{"compound": "tetragonal Ag5RbSe3", "space_group": "P4/nbm, #125", "system": "r2SCAN structure", "method": "r²SCAN + Boltzmann transport with a constant mean free path", "remark": "this method missed its lab check; its Fermi surface is small, so slight doping could change this greatly; a component's sign depends on the scattering that is assumed; the bands' parts of the mean Hall coefficient nearly cancel, so unequal scattering could change even its sign; so anisotropic that a polycrystal's value can lie far from the mean", "ordinary weak-field Hall coefficient at 295 K (negative if electron-like) (field along a) [×10⁻¹⁰ m³/C]": -174, "ordinary weak-field Hall coefficient at 295 K (negative if electron-like) (field along c) [×10⁻¹⁰ m³/C]": 30.0, "ordinary weak-field Hall coefficient at 295 K (negative if electron-like) (averaged over directions) [×10⁻¹⁰ m³/C]": -106}